First-principles data

1. NbTaMgO6 (#102): DFT-PBEsol computed maximum bandgap in the neighbourhood of the Fermi energy 2.494 eV, computed energy separation between the highest filled and lowest empty states 2.494 eV
2. CoFe3(010) surface (#65), 5.9 Å film: DFT-PBEsol net magnetic moment μ 2.40 μ_B/atom
3. Si5GeN8 (#82): WC computed E_g 3.58 eV
4. NbTaN2 (#164), under +1.2% of biaxial strain in the (0001) plane: DFT-PBE unit-cell parameter a 3.011 Å, c lattice constant 11.14 Å